At the DFT-r2SCAN level, Zn substituting for Ga at the Pt(001)/GaN(0001) interface (1.42×10¹⁴ atoms/cm²) (remark: the reference site may not be converged; a lone dopant may differ; an idealized interface; this method failed its lab check on Si and Ge) shows a segregation energy from bulk GaN of -0.76 eV. At the DFT-r2SCAN level, crystalline V₃TiN₄/amorphous HfO₂ (remark: a learned potential made the glass) shows a Φm of the separated electrode of 3.219 eV and an unrelaxed work of separation of 1.498 J m⁻². At the r²SCAN with HSE06 band edges level, Ti₃Sb/ZnTe(110) (remark: this method failed its lab check) shows an n-SBH of 1.00 eV and a p-SBH of 0.95 eV. According to r²SCAN+rVV10 with HSE06 band edges, the rhombohedral BaTiO₃(112̄0)/Bi₂Se₃(0001) heterojunction has a valence band offset ΔEv (positive if lower in Bi₂Se₃) of -1.24 eV. According to DFT-r2SCAN, C₄₉-TiSi₂/Si(111), with Be segregation has an interface energy E_int of 1.42 J m⁻². According to r²SCAN+rVV10 with HSE06 band edges, a TmIn₃(100) contact to Rb₂PbCl₆(100) (remark: this method failed a lab check: a barrier's change between two metals on one substrate; 4f levels left out) has an n-SBH of 0.38 eV and a p-SBH of 1.89 eV. At the r²SCAN+rVV10 with dielectric-dependent hybrid r²SCAN band edges level, the AlP(100)/cubic ZnS(100) heterojunction, lattice match 2 (remark: this method missed its lab check) shows a conduction band offset ΔEc (positive if lower in ZnS) of -0.96 eV. According to r²SCAN+rVV10 with HSE06 band edges, the Ca₂Ta₂O₇(100)/Ca₄P₂O(001) heterojunction has a valence band offset ΔEv (positive if lower in Ca₄P₂O) of -2.13 eV and a conduction band offset ΔEc (positive if lower in Ca₄P₂O) of -0.46 eV. At the r²SCAN+rVV10 level, a TaIrTe₄(001)/tetragonal BaTiO₃(100) junction shows a minimum interfacial distance of 3.01 Å and an interface dipole of -0.40 eV. At the r²SCAN with hybrid band edges level, GaN with an amorphous Al₀.₈Nd₀.₂O₁.₅ overlayer (remark: a learned potential made the glass; this method failed a lab check: barrier for electrons; 4f levels left out) shows a ΔEc (Al₀.₈Nd₀.₂O₁.₅ minus GaN) of 2.127 eV. At the a dielectric-dependent hybrid + spin-orbit coupling level, a Bi0.5La0.5GaO3/PbTiO3 heterostructure, strained to Bi0.5La0.5GaO3 (001) shows a valence band offset ΔEv (positive if lower in PbTiO₃) of -0.573 eV, a theoretical energy gap of Bi0.5La0.5GaO3 of 4.082 eV and a theoretical energy gap of PbTiO₃ of 2.363 eV. At the r²SCAN with HSE06 band edges level, crystalline MoNi/amorphous Al₂O₃, with 7 interfacial O atoms per nm² (remark: a learned potential made the glass; doubtful) shows a p-SBH of 3.167 eV. At the r²SCAN with hybrid band edges level, GaN with an amorphous Pr₀.₇Al₀.₃O₁.₅ overlayer (remark: a learned potential made the glass; 4f levels left out) shows a ΔEv (barrier for holes from GaN into Pr₀.₇Al₀.₃O₁.₅) of 0.441 eV. According to r²SCAN+rVV10, an In(101) coating on rock salt-type ScN(001) has an interfacial separation of 2.52 Å. At the r²SCAN+rVV10 with HSE06 band edges level, the InN(101̄0)/Cu₂HgGeS₄(001) heterojunction shows a valence band offset ΔEv (positive if lower in Cu₂HgGeS₄) of -0.31 eV and a conduction band offset ΔEc (positive if lower in Cu₂HgGeS₄) of -0.71 eV. According to r²SCAN+rVV10, 2L-MnSiTe₃ (remark: this method failed a lab check: work of separation) has a work of separation of 0.305 J m⁻².